ordered Sn0.4Ge0.2Si0.4 [No. 1], Al substituting for Si (site 2 of 4), substitution level 1/12 / r²SCAN / cell length a 4.189 Å / b-axis lattice constant 5.973 Å / cell length c 11.09 Å / mean dopant-site bond length (CN = 4) 2.537 Å / per-atom volume change ΔV/V_0 0.795 %